First-principles data

| formula | space group | system | theory | remark | solute–vacancy binding energy (positive = attractive) [eV] |
|---|---|---|---|---|---|
| Pd2Si | P-62m | vacancy-assisted Fe migration, substitutional on the Pd site, paired with V_Pd | optB86b-vdW on r2SCAN geometries | not checked against measurements | 0.08 |
| AlIr | Pm-3m | vacancy-assisted Ta migration, substitutional on the Ir site, paired with V_Ir | r2SCAN meta-GGA | not checked against measurements; the ideal crystal is unstable in this method | 0.10 |